DFT results

Task: estimate the PBEsol result for Fe at the Pd position in intermetallic BaPdAg2In4 (R-3m) (substituted fraction x = 1/4).
Answer: ΔE_sub 1.77 eV

Q: What does HLE17 give for a freestanding sheet of chromium sulfide chloride (CrSCl) (Pmmn) (1 monolayer)?
A: The conduction band minimum below the vacuum level is 8.30 eV.